Computed values

[DFT-PBEsol] Si (space group Fd-3m, cubic), in biaxial tension in (100), equal strains in the plane, free along its normal: mean in-plane true stress (at 12% biaxial strain) = 12.6 GPa, mean in-plane true stress (at 14% biaxial strain) = 13.1 GPa, mean in-plane true stress (at 14.5% biaxial strain) = 13.1 GPa, mean in-plane true stress (at 15% biaxial strain) = 13.0 GPa, mean in-plane true stress (at 15.5% biaxial strain) = 12.9 GPa, mean in-plane true stress (at 16% biaxial strain) = 12.4 GPa